DFT results

crystal; symmetry; theory; result
Cs4Na2Li2Cu2Ga2Se5S3; C2; HSEsol; "theoretical smallest direct gap 2.68 eV; theoretical density 4.33 g/cm^3; energy relative to competing phases 16 meV/atom"
CS2; Cmce; DFT-HSE06; theoretical smallest direct gap 3.87 eV